First-principles data

According to transition-state theory on r2SCAN+rVV10, HfCl4 adsorbed on a full inhibitor layer of butylamine (bound by BuNH2 → C4H10N* + ½ H2; 6.1 per nm²) on W(110) (clean surface) (1.48 nm² cell, gas at 10 Pa) (remark: not checked against measurements; with estimated vibrations) has a log10 of the equilibrium fractional coverage of the molecular (non-dissociated) precursor state at 250 °C, ignoring its reactions of -10.2.
At the transition-state theory on ωB97M-V//r2SCAN+rVV10 level, the reaction O-H* + Ru(acac)2(CO)2 → O-Ru(acac)(CO)2* + Hacac (Ru(acac)2(CO)2 = bis(acetylacetonato)dicarbonylruthenium) at a full inhibitor layer of (dimethylamino)trimethylsilane (bound by SiMe3(NMe2) + H* → SiC3H9* + C2H7N; 0.7 per nm²) on methylated a-SiO₂ representing SiOCH, with surface densities of 2.8 nm⁻² for Si-CH₃ and 1.4 nm⁻² for OH (1.45 nm² cell, gas at 10 Pa) (remark: not checked against measurements; one patch of a glass that a learned potential made; the slab may have a lower form; with estimated vibrations) shows an Ea for desorption of the gaseous product (Arrhenius, 250 °C) of 1.28 eV and a log10 of the desorption rate constant of the gaseous product in s⁻¹ at 250 °C of 6.5.
According to harmonic transition-state theory on optB88-vdW//rev-vdW-DF2, CH₂CNHCH* → CH₂CNHC* + H* on Ru(0001) (remark: the same calculation in rev-vdW-DF2 missed its lab check on barriers) has a log10 of the forward rate constant in s⁻¹ at 200 °C of 8.4, a log10 of the forward rate constant in s⁻¹ at 300 °C of 9.2, a log10 of the forward rate constant in s⁻¹ at 400 °C of 9.8 and a log10 of the reverse rate constant in s⁻¹ at 300 °C, per site at unit coverages of 6.8.
At the rev-vdW-DF2 with HSE06 band edges level, Ce on In's site in ZnInGaO4 (space group R3m) (with the pure elements as reservoirs) (remark: not checked against measurements) shows a formation energy ΔEf with the Fermi level at the center of the bandgap of -5.14 eV and a defect charge state q (EF at midgap) of 1 e.
At the r2SCAN+rVV10 level, H₂Se adsorbed on the bare (110) facet of Mo (coverage 0.89 per nm², intact) (remark: this method missed its lab check; at best metastable, as a reacted form is lower in r2SCAN+rVV10) shows an adsorption energy (negative if bound) of -1.20 eV.
At the HSE06 (relaxed in HSE06) level, interstitial O in amorphous Ga-Zn oxide (Ga:Zn = 2:1) (at a site where it rests at charge 0 as a peroxide ion, with O bonded to Ga at 1.89 Å, Zn at 2.10 Å, and O bonded to Ga at 1.95 Å, Zn at 2.16 Å, Zn at 2.22 Å, Fermi level at the conduction band minimum, against ½O2) (remark: a learned potential made the glass; not checked against measurements, and a related check on crystals missed; one site in one model) shows a charged-state formation energy (q = -1) of -0.23 eV.
At the LDA level, wurtzite AlN with Ca on 4.17% of the cation sites and O on 4.17% of the anion sites (stress-free, one quasi-random Al46Ca2N46O2 cell) (remark: not checked against measurements) shows a lattice parameter a of 3.114 Å and a c-axis lattice parameter of 4.958 Å.
At the HSE06 level, an Al_Hf center in ordered Hf₀.₅Zr₀.₅O₂ (space group #7) (polar orthorhombic phase, Hf and Zr in alternate (001) planes, charge +1, spin 1, about C1 symmetry, nucleus: Zr with 7 O at 2.04 to 2.29 Å, 3.8 Å from the atom with the most spin) (remark: a lower, rearranged state exists; the isotropic part is numerically unsure by about 3 MHz; the isotropic part lacks core polarization) shows an isotropic ⁹¹Zr HFCC of 4.39 MHz.